DFT results

When the reaction W(CO)6 → W(CO)5* + CO on amorphous Si3N4, surface groups: 4.3 NH2/nm² + 4.3 NH/nm² (slab cell with a surface area of 1.16 nm²) is calculated with optB88-vdW//r²SCAN+rVV10 (remark: not checked against measurements; its edge-sharing tetrahedra may be unusually reactive; one patch of a glass that a learned potential made; the slab has a lower form), the reaction energy to the adsorbed products, relative to the separated reactants is -0.45 eV, the overall reaction energy, separated reactants to separated products is -0.07 eV and the E_des of the gaseous product is 0.38 eV.
We ran B3LYP-D4/C-PCM on the intermediate in the aqueous oxidation of the Si-H bond of SiH-H on an edge of a ten-atom cage cut from silicon and capped with H, as on a (100) face (a cluster model of silicon) by H2O2 (3 further explicit waters, etchant at 1 mol/L, multistep oxidation; at this point: adduct) and found that its interatomic distance r(Si-H) for the bond to the departing group is 1.494 Å, its new Si–O bond length is 1.933 Å and its entering group–reaction centre–leaving group bond angle is 89 °.
When a Zn atom (bonded to 3 O and 1 H; to 4 O without the defect; 1.88 Å from the defect) at an O vacancy holding one H (charge -1; as H on metal; the missing O was bonded to 1 Ga and 3 Zn; nearest metals Ga at 1.8 Å, Zn at 1.9 Å, Zn at 2.2 Å, Zn at 2.6 Å and Zn at 3.3 Å) in amorphous In-Ga-Zn oxide (In:Ga:Zn = 1:3:6) is calculated with LAK on r²SCAN geometries (remark: such values missed their lab check; a learned potential made the glass; metals trap two of the electrons, and in HSE06 such forms are almost never as stable as charge +1; the sign means little, as η is near 1), the nuclear quadrupole coupling constant C_Q of ⁶⁷Zn is -22.7 MHz.
We ran r²SCAN on r²SCAN+rVV10 geometries on an F atom (bonded to 3 Cu of the surface; one of 2 alike) of reacted NF3 (split into FN (on Cu) and 2 × F (on Cu)) on pristine Cu(111) (1.14 nm⁻² coverage) (remark: other products may be lower) and found that its F Bader charge (ground state) is -0.70 e, its Bader atomic charge q(F) in the core-hole final state, hole charge counted is -0.06 e, its Bader electrons gained by the adsorbate upon core-hole creation (overestimates the charge transfer) is 0.40 and its CLS_max − CLS_min for F 1s over like atoms (initial state) is 0.12 eV.
We ran RPBE//r²SCAN+rVV10 on the reaction GaCl3* → Ga vacancy + GaCl3(g) at a top Ga atom (originally bonded to 6 F) on GaF3(01-12) at its sixfold site (2.01 nm² cell) (remark: not checked against measurements; a state may be metastable) and found that its ΔE_des of the etch product is -0.06 eV.
When an O atom (bonded to 1 Ga and 2 Zn at 1.82 to 2.06 Å) in a-InGaZnO (In:Ga:Zn = 1:3:2) (pristine structure from quench run 1) is calculated with r²SCAN with semicore states (remark: such values missed their lab check; a learned potential made the glass), the oxygen-17 quadrupolar coupling C_Q is 5.63 MHz.
We ran HSE06 on r²SCAN geometries on a Ga atom (bonded to 4 O; to 5 O without the defect; 2.44 Å from the defect) at an O vacancy (charge +2; the missing O was bonded to 3 Ga; nearest metals Ga at 1.8 Å, Ga at 2.2 Å, Ga at 2.4 Å, Ga at 2.4 Å and Ga at 3.2 Å) in amorphous Ga2O3 (remark: such values missed their lab check; a learned potential made the glass; includes a lasting rearrangement of the glass) and found that its ⁷¹Ga QCC (C_Q) is 14.5 MHz.
We ran r²SCAN-D4//ωB97X-D3(BJ) on the gas-phase dissociative electron attachment e⁻ + GeCl3(OMe) → GeCl3⁻ + OCH3 (remark: not checked against measurements) and found that its thermochemical threshold Eth(0 K) is -0.37 eV.